| Compound | Symmetry | System | measured | Method | Remark | Result |
|---|---|---|---|---|---|---|
| RhCo4Pt3 | C2/m, monoclinic | - | - | r2SCAN meta-GGA | - | unit-cell edge length a 17.60 Å; b-axis lattice constant 2.682 Å; unit cell dimension c 4.610 Å; density ρ 14.58 g/cc; avg. NN distance r_NN 2.526 Å; ∠(a, c) of the conventional cell 104.7 degrees |
| BaSr3Sb2O | I4mm, tetragonal | - | - | r2SCAN meta-GGA | - | hole eff. mass (directional harmonic avg.) 0.298 m0 |
| Mn3Co | Pm-3m, cubic | substitutional Ir impurity at the Co site (Ir(Co)), 1 in 8 | - | DFT (PBEsol) | doubtful | electronic density of states near the Fermi level (within about 0.4 eV) 1.387 states/eV per atom |
| SrAg2GaGe | I4mm, tetragonal | neutral Ge interstitial (Ge(i)), 25-atom cell | - | HSE06 hybrid DFT | - | electronic density of states near the Fermi level (within about 0.4 eV) 0.279 states/eV per atom |
| Ca2RhIn8 | P4/mmm | neutral Ca vacancy, 33-atom cell, from the pure elements | - | r2SCAN meta-GGA | - | defect formation enthalpy ΔH_f 1.93 eV |
| fluorite-type PtIn2 | - | substitutional W impurity at the Pt site (W(Pt)), 1 in 8 | - | DFT (PBEsol) | - | electronic density of states near the Fermi level (within about 0.4 eV) 0.454 states/eV per atom |
| AgCu | R-3m, rhombohedral | - | - | r2SCAN meta-GGA | - | electronic density of states near the Fermi level (within about 0.4 eV) 0.271 states/eV per atom |
| Sr2ZnAsSb | Cmc21, orthorhombic | - | - | WC | - | conduction-band effective mass 0.52 m0 |
| BaNiSi | - | (001) film, about 8 Å thick (on the ordered crystal's own axes), with Ge for the outermost Si | - | r2SCAN meta-GGA | - | calculated electronic band gap 0.00 eV |
| In2GaN3 | P-3m1, trigonal | - | - | LAK | - | calculated lowest direct bandgap 1.397 eV |
| MgSc6HfN8 | C2/m, monoclinic | neutral Sc monovacancy (V(Sc)) (site 1 of 3), 48-atom cell, from the pure elements | - | HSE06 hybrid DFT | doubtful: it includes the strain energy of another functional's geometry | defect formation enthalpy ΔH_f 11.28 eV |
| B2 ruthenium monosilicide | - | substitutional Na impurity at the Si site (Na(Si)), 1 in 16 | - | HSE06 hybrid DFT | doubtful | electronic density of states near the Fermi level (within about 0.4 eV) 0.155 states/eV per atom |
| 3C-carborundum | F-43m, cubic | substitutional Re impurity at the Si site (Re(Si)), 1 in 27 | - | BLYP | doubtful: the moment doesn't fit the electron count, so bands are partly filled on this k-mesh | total magnetization of the cell 1.443 Bohr magnetons; maximum site-projected spin moment 0.988 Bohr magnetons |
| Rb2SiH5F(100) surface | I4mm, tetragonal | 8.6 Å film | - | HSEsol | - | calculated electronic band gap 3.47 eV |
| MgTiCu4In2 | P4/mmm, tetragonal | substitutional vanadium impurity at the Ti site, 1 in 4 | - | r2SCAN meta-GGA | - | unit-cell edge length a 4.401 Å; unit cell dimension c 6.263 Å; mean dopant–neighbour distance over the 8 closest atoms 2.616 Å; per-atom volume change ΔV/V_0 -0.618 % |
| CsVI3 | P63/mmc | - | ordered moment = 1.6 μB (CsNiCl3 type, for V, extrapolated to 0 K) | r2SCAN meta-GGA | not the ground state | maximum site-projected spin moment 2.796 Bohr magnetons |